{"compound": "TaMoRu₄B₄", "space_group": "P1", "method": "GGA-PBE", "lowest plasma frequency ωp along any direction [eV]": 1.72, "plasma frequency maximized over polarization directions [eV]": 2.31, "rms electron velocity at the Fermi level [10⁵ m/s]": 1.56, "ρλ [10⁻¹⁶ Ω m²]": 19.0, "(ρλ)_min (best transport axis) [10⁻¹⁶ Ω m²]": 15.8, "resistivity times electron mean free path along the axis where the product is largest [10⁻¹⁶ Ω m²]": 25.3}
{"compound": "Ta₂MoBC₂", "space_group": "Cmcm", "method": "GGA-PBEsol", "lowest plasma frequency ωp along any direction [eV]": 3.09, "plasma frequency maximized over polarization directions [eV]": 5.72, "rms electron velocity at the Fermi level [10⁵ m/s]": 5.71, "ρλ [10⁻¹⁶ Ω m²]": 12.8, "(ρλ)_min (best transport axis) [10⁻¹⁶ Ω m²]": 10.4, "resistivity times electron mean free path along the axis where the product is largest [10⁻¹⁶ Ω m²]": 23.9}
{"compound": "RaSr", "space_group": "Pm-3m", "method": "r²SCAN", "lowest plasma frequency ωp along any direction [eV]": 2.30, "plasma frequency maximized over polarization directions [eV]": 2.30, "rms electron velocity at the Fermi level [10⁵ m/s]": 3.14, "ρλ [10⁻¹⁶ Ω m²]": 33.3, "(ρλ)_min (best transport axis) [10⁻¹⁶ Ω m²]": 33.3, "resistivity times electron mean free path along the axis where the product is largest [10⁻¹⁶ Ω m²]": 33.3}
{"compound": "LiPtH₂", "space_group": "R-3m", "method": "r²SCAN", "lowest plasma frequency ωp along any direction [eV]": 0.58, "plasma frequency maximized over polarization directions [eV]": 6.83, "rms electron velocity at the Fermi level [10⁵ m/s]": 8.66, "ρλ [10⁻¹⁶ Ω m²]": 14.1, "(ρλ)_min (best transport axis) [10⁻¹⁶ Ω m²]": 9.4, "net transport spin polarization along the majority-spin direction [%]": 0.0}